orthorhombic TlInO$_{2}$ (space group Ima2) was studied in hybrid DFT (HSE06), where its density ρ equals 7.697 g/cm3, its average nearest-neighbour interatomic distance equals 2.171 Å, its cell length a equals 6.171 Å, its cell length b equals 8.627 Å, its unit-cell parameter c equals 5.692 Å and its mean distance between the indium site and the 4 closest atoms equals 2.062 Å. CdSn2S3 (space group I4/mmm) was studied in DFT (r2SCAN), where its density ρ equals 5.214 g/cm3, its average nearest-neighbour interatomic distance equals 2.655 Å, its cell length a equals 4.073 Å, its unit-cell parameter c equals 17.12 Å and its mean distance between the sulfur site and the 6 closest atoms equals 2.872 Å.